## substitutional S (for Al) at the NiAl/wurtzite-AlN (110)/(000-1) coincidence interface, AlN N-terminated, most stable site, one solute atom per 0.93 nm², matched at 8:11 surface cells, rotated by 12.4°, AlN strained by 3.7% and -2.7%
r2SCAN results
remark: an idealized interface, with no sites tried inside the AlN
shortest S-Ni distance from the solute: 2.15 Å
shortest S-Al distance from the solute: 2.48 Å
Bader charge of the S solute: -1.04 e
Voronoi volume of the S solute: 12.0 Å³

## N dangling bond (backed by two Ga and one Al) with Se in place of the N near the interface of Al2O3 on Al0.25Ga0.75N(0001), 1.3 Å into the Al0.25Ga0.75N from interface 2, the N face, (000-1), of Al0.25Ga0.75N against Al2O3
r2SCAN results
remark: one site in one model; not checked against measurements
passivation reaction energy (negative if exothermic) exchanging atoms with trigonal Se and N2 molecules (Fermi level at mid-gap of Al0.25Ga0.75N): -0.49 eV

## HfO₄Zr (Pc), defect pair of substitutional La on the Hf site and substitutional Ta on the Hf site (La_Hf–Ta_Hf), an ordered alloy, in its lowest form at each charge
DD-r2SCAN results
remark: not checked against measurements
relaxation volume (charge -1, Fermi level at the valence band top): 13.5 Å³
relaxation volume (charge -1, Fermi level at the conduction band bottom): 11.4 Å³

## reaction HF + Zn(OH)(SH)(H₂O)₂ → H₂S + ZnF(OH)(H₂O)₂ in aqueous solution, undissociated molecules at 1 mol/L in pure water, no explicit solvent
DLPNO-CCSD(T)/CBS//B3LYP-D4 plus ωB97M-V/SMD solvation results
remark: checked against only a few measurements; the continuum hydrates HF too weakly
Gibbs energy of reaction at 25 °C: -2.3 kJ/mol

## wurtzite GaN, defect pair of substitutional Mg on the Ga site and F at an interstitial site (Mg_Ga–Fᵢ), charge -1, spin 1/2, about Cs symmetry, nucleus: Ga with 4 N at 1.95 to 1.96 Å, 1.95 Å from the atom with the most spin, mean of 2 alike
HSE06 results
remark: the isotropic part lacks core polarization
isotropic ⁶⁹Ga hyperfine coupling a: -75.7 MHz
axial ⁶⁹Ga hyperfine coupling b (A∥ = a + 2b): -1.89 MHz

## tetragonal (P42/nmc) HfO2 with Y on 12.5% of the cation sites, Ti on 6.25% of the cation sites and compensating vacancies on 3.12% of the O sites, stress-free, one quasi-random Hf26Y4Ti2O62 cell
PBEsol results
remark: the same calculation in r2SCAN+rVV10 missed its lab check; the polar phase is strongly distorted; the tetragonal cell is distorted, and is tetragonal only on average
energy relative to the polar Pca21 phase: -17.6 meV per formula unit

## CNTi₂ (I4₁/amd), V_N–O complex
r2SCAN+rVV10 on rescaled r2SCAN geometries results
remark: not checked against measurements; the lowest interstitial has a host atom off its site, which may take a high barrier to reach; in the undisturbed crystal it would dissolve less, bind to vacancies much more strongly and perhaps move faster
log10 of the vacancies per host atom needed to trap half of the O (100 °C): -78.0
log10 of the vacancies per host atom needed to trap half of the O (400 °C): -43.1
log10 of the vacancies per host atom needed to trap half of the O (800 °C): -26.9

## amorphous Ga-Zn mixed oxide with a molar Ga-to-Zn ratio of 1:2, H atom (of a hydroxyl; nearest O at 1.008 and 1.58 Å; its O has Ga at 1.91 Å (which has 4 O), Zn at 1.96 Å (3 O), Zn at 2.18 Å (5 O)) at an O vacancy holding two H (charge +2; as one H on metal and a hydroxyl; the missing O was bonded to 1 Ga and 3 Zn; nearest metals Zn at 1.7 Å, Zn at 2.0 Å, Zn at 2.9 Å, Ga at 3.0 Å and Zn at 3.1 Å)
HSE06 on r2SCAN geometries results
remark: such values missed their lab check, which had only other elements; a learned potential made the glass; includes a lasting rearrangement of the glass
quadrupole coupling C_Q of ²H: 0.177 MHz
field-gradient asymmetry η: 0.08

## single Ir adatom on bare C54-TiSi2(001)
r2SCAN+rVV10 results
remark: this method missed its lab check on metal adatoms; a lower site may have been missed; the thin slab distorts; the surface is metastable, as it has a lower form; one such structure, met by chance
adsorption energy from the free atom, once it has entered or rearranged the surface: -9.496 eV

## clean m-HfO₂(-111), Cl atom (bonded to Hf of the surface) of the adsorbed product of the step SiCl3* → SiCl2* + Cl* (earlier: Si2Cl6 dissociates at its bond to SiCl3; SiCl3 = trichlorosilyl), coverage 0.76 per nm²
HSE06 ΔSCF on r2SCAN+rVV10 geometries results
remark: not checked against measurements; the product may have lower forms
core-level Cl 2p3/2 binding-energy shift (relative to Cl bonded to Si in gaseous Si2Cl6): -3.40 eV

## amorphous In-Zn mixed oxide with a molar In-to-Zn ratio of 5:1, H atom (neighbours In at 1.82 Å (which has 4 O), In at 1.97 Å (5 O); nearest O at 2.50 and 2.70 Å) at an O vacancy holding one H (charge -1; as H on metal; the missing O was bonded to 4 In; nearest metals In at 2.0 Å, In at 2.2 Å, In at 2.3 Å, In at 2.4 Å and Zn at 3.3 Å)
r2SCAN results
remark: such values missed their lab check, which had only other elements; a learned potential made the glass; it may ionize in a larger cell; metals trap two of the electrons, and in HSE06 such forms are almost never as stable as charge +1
quadrupole coupling C_Q of ²H: 0.060 MHz
field-gradient asymmetry η: 0.16

## complex of RuOClF₃ with TiCl₃F formed when RuOF₄ and TiCl₄ exchange ligands in the gas phase, singlet
ωB97X-D3(BJ) results
Ti-F distance (bond that the reaction forms): 1.72 Å
Ti-F Mayer bond order (bond that the reaction forms): 1.10

## reaction Cu(hfac)(cod)(g) + 2 Al(C2H5)3(g) → CuAl(s) + Al(C2H5)2(hfac)(g) + cod(g) + 2 C2H4(g) + 2 C2H6(g), cod: 1,5-cyclooctadiene, hfac: hexafluoroacetylacetonate
r2SCAN+rVV10//rev-vdW-DF2 results
remark: this method missed its lab check, putting depositions too far uphill
electronic reaction energy: -2.19 eV
reaction free energy with each gas at 1 bar (200 °C): -4.01 eV
reaction free energy with each gas at 1 bar (300 °C): -4.37 eV
reaction free energy with each gas at 1 bar (400 °C): -4.72 eV

## amorphous In-Zn mixed oxide with a molar In-to-Zn ratio of 2:1, O atom (bonded to 3 In; to 4 In without the defect; 2.35 Å from the defect) at an O vacancy holding two H (charge 0; as two H on metals; the missing O was bonded to 4 In; nearest metals In at 2.1 Å, In at 2.3 Å, In at 2.4 Å, In at 2.8 Å and Zn at 3.7 Å)
r2SCAN results
remark: such values missed their lab check; a learned potential made the glass
quadrupole coupling C_Q of ¹⁷O: 5.34 MHz
field-gradient asymmetry η: 0.43

## RuTi (Pm-3m), Sc diffusion by exchange with a vacancy, on Ti's site, paired with a vacancy of Ti
r2SCAN results
remark: not checked against measurements
solute-vacancy binding energy (positive if they attract): -0.07 eV

## AlAs (F-43m), in uniaxial strain normal to (110), lateral lattice held
r2SCAN results
strain energy (at 18% tensile strain): 243.7 meV/atom
strain energy (at 21% tensile strain): 312.2 meV/atom
strain energy (at 24% tensile strain): 383.2 meV/atom
strain energy (at 27% tensile strain): 455.2 meV/atom
strain energy (at 30% tensile strain): 527.0 meV/atom
strain energy (at 33% tensile strain): 597.5 meV/atom

## La-doped polar orthorhombic HfO₂ (Pca2₁) with La on 6.25% of cation sites and charge-compensating vacancies on 1.56% of O sites, (001) film at +2% biaxial strain, one quasi-random Hf30La2O63 cell, lowest unconstrained path found for polarization reversal in 32 formula units
r2SCAN+rVV10 results
volume per cation site (at the transition state): 34.76 Å³
calculated band gap (at the transition state): 4.13 eV

## Ba-doped polar orthorhombic HfO₂ (Pca2₁) with Ba on 6.25% of cation sites and charge-compensating vacancies on 3.12% of O sites, clamped to the polar phase's (001) plane at +2% biaxial strain, in its own lowest orientation, one quasi-random Hf30Ba2O62 cell
HSE06 on r2SCAN+rVV10 geometries results
remark: not checked against measurements
energy relative to the polar Pca21 film: -11.2 meV per formula unit

## monoclinic ZrO2 (P21/c), Sc on Zr's site next to Ta on Zr's site, charge -1, spin 1/2, about C1 symmetry, nucleus: O with 1 Ta at 2.02 Å and 2 Zr at 2.09 to 2.15 Å, 2.02 Å from the atom with the most spin
PBEsol on HSE06 geometries results
isotropic ¹⁷O hyperfine coupling a: 3.31 MHz
axial ¹⁷O hyperfine coupling b (A∥ = a + 2b): -1.94 MHz
quadrupole coupling eQVzz/h of ¹⁷O: -1.39 MHz
net spin on the atom (in its Voronoi cell): 0.027 electrons

## bare wurtzite ZnO(10-10), ordered monolayer of the phosphonic acid C11H25O4P (R-PO(OH)2 → RPO3H* + H*, R = 11-hydroxyundecyl, H* on a surface anion)
BEEF-vdW on rev-vdW-DF2 geometries results
remark: not checked against measurements; a small difference, which magnifies errors; at one density or more, protons moved, so the layer isn't quite the equation's product
reaction energy per added molecule (on going from 2.39 to 2.98 per nm², negative if favourable): -3.7 eV

## O₂Sn (P4₂/mnm), rutile-type structure, in tension along [110], other stresses relaxed
r2SCAN results
strain energy (at 1% tensile strain): 1.3 meV/atom
strain energy (at 2.5% tensile strain): 7.9 meV/atom
strain energy (at 5% tensile strain): 30.0 meV/atom
strain energy (at 7.5% tensile strain): 63.4 meV/atom

## Sn segregant at the N-terminated Ir(111)/TiN(111) coincidence interface, substituting on the most open Ir site, one solute atom per 1.02 nm², matched at 16:13 surface cells, rotated by 13.9°, TiN strained by 0.8% and 0.8%
r2SCAN results
remark: not checked against measurements; an idealized interface, with no sites tried inside the TiN
segregation energy from a substitutional site in bulk Ir (negative if bound): -0.89 eV

## clean RuO₂(110), etch step NF3(g) → F (on 1 Ru) + NF2 (on 1 Ru) (NF3 breaking its N-F bond), 1.18 nm² cell
r2SCAN+rVV10 results
remark: not checked against measurements; r2SCAN+rVV10's magnetism here may be an artefact
activation barrier (from the adsorbed state): 0.22 eV
transition-state energy (relative to the separated reactants): -0.60 eV
reverse barrier: 2.22 eV
overall barrier (largest rise from any state to a later one): 0.22 eV

## amorphous In-Ga-Zn-O (In:Ga:Zn = 5:1:3), Zn atom (neighbours O at 1.94, 1.96 and 1.97 Å; H at 1.64 Å; nearest metal Zn at 2.89 Å; 1.64 Å from the defect) at an O vacancy holding one H (charge -1; as H on metal; the missing O was bonded to 2 In and 2 Zn; nearest metals In at 1.6 Å, In at 2.0 Å, Zn at 2.1 Å, Zn at 3.2 Å and Zn at 3.5 Å)
HSE06 ΔSCF on r2SCAN geometries results
remark: not checked against measurements; a learned potential made the glass; metals trap two of the electrons, and in HSE06 such forms are almost never as stable as charge +1; without the cell's charged background, about 0.2 eV higher per unit of positive charge
core-level Zn 2p binding-energy shift (relative to its element's mean in the defect-free film): 0.10 eV

## initially bare amorphous Al₂O₃ surface at an adsorbed HBr coverage of 2.7 nm⁻², removal of one surface atom as H2O(g), 1.11 nm² cell
RPBE//r2SCAN+rVV10 results
remark: not checked against measurements; a rebuilt layer, which a real surface needn't reach; an upper bound; one patch of a glass that a learned potential made
removal energy (at the easiest site found, with any ligands taken from the surface): 1.32 eV

## gaseous Ru(CO)3(NCMe), name: (acetonitrile)tricarbonylruthenium
B2GP-PLYP-D3(BJ)//ωB97X-D3(BJ) results
remark: not checked against measurements
anion vertical detachment energy (the anion is rearranged): 1.90 eV

## bare θ-TaN(0001), ending in Ta, surface Ta atom (bonded to 3 N, and to Cl of the adsorbate; level with the adsorbate-free surface's top heavy atom; one of 2 alike) beside reacted SiMe3Cl (split into C2H6Si (on Ta), CH3 (on Ta) and Cl (on Ta)), coverage 1.12 per nm²
RPBE ΔSCF on r2SCAN+rVV10 geometries results
remark: its lab check passed, but had no case like this; the surface is metastable, as it has a lower form; other products may be lower
core-level Ta 4f7/2 binding-energy shift (relative to the substrate's own line): -0.68 eV

## amorphous In-Ga-Zn-O (In:Ga:Zn = 10:1:1), Zn atom (bonded to 5 O; to 4 O without the defect; 3.98 Å from the defect) at interstitial H (charge -1; as H on metal; nearest metals In at 1.9 Å, In at 2.1 Å, Ga at 2.3 Å, Ga at 2.6 Å and In at 2.8 Å)
LAK on r2SCAN geometries results
remark: such values missed their lab check; a learned potential made the glass; usually not the lowest form at this charge
quadrupole coupling C_Q of ⁶⁷Zn: 23.6 MHz

## wurtzite AlN (P6₃mc), defect pair of substitutional Ge on the Al site and a N monovacancy (Ge_Al–V_N), net spin 0 μB at charge 0 and 1 μB at charge -1, in a metastable form at charge 0
r2SCAN results
remark: one charge is never the lowest (negative U); such values missed their lab check
relaxation energy (charge 0, from the geometry of charge -1): 0.77 eV
Huang Rhys factor (charge 0, from the geometry of charge -1): 15
effective phonon energy (charge 0, along the 0/-1 configuration coordinate): 44 meV
relaxation energy (charge -1, from the geometry of charge 0): 0.77 eV
Huang Rhys factor (charge -1, from the geometry of charge 0): 14
effective phonon energy (charge -1, along the 0/-1 configuration coordinate): 46 meV

## gas-phase reaction Mo(OH)₃F₃ + H₂O → Mo(OH)₄F₂ + HF
ωB97X-D3(BJ) results
Mo-O distance (new bond in the first product): 1.85 Å
Mo-O Mayer bond order (new bond in the first product): 1.17
Hirshfeld charge on the Mo in the first product: 1.05 e
H-F distance (new bond in the second product): 0.93 Å
H-F Mayer bond order (new bond in the second product): 0.97

## polar orthorhombic (Pca21) HfO2 with Sc on 12.5% of the cation sites and W on 6.25% of the cation sites, stress-free, one quasi-random Hf26Sc4W2O64 cell, uniform polarization reversal through the tetragonal structure
r2SCAN+rVV10 results
remark: the tetragonal structure is distorted
volume per cation site (at the transition state): 33.34 Å³
calculated band gap (at the transition state): 3.00 eV

## aqueous [Ru(C3H2O4)2(H2O)2]²⁻, octahedral, singlet, ligand bound by 4 carboxyl O; ligand, in any protonation state: malonate
B3LYP-D4/C-PCM with no outer waters results
shortest bond length from Ru to the ligand's carboxyl O: 2.085 Å
longest bond length from Ru to the ligand's carboxyl O: 2.103 Å
bond length from Ru to water: 2.181 Å